Calculated properties

| Formula | Space group | Case | Functional | Result |
|---|---|---|---|---|
| CoZrBC | P4/nmm | (100) facet, slab thickness = 5.0 Å | vdW-DF3-opt1 | calculated band gap 0.0 eV |
| CsAlCl4 | Pnma | (100) surface, 11.6 Å film | HISS | calculated smallest direct gap 7.409 eV |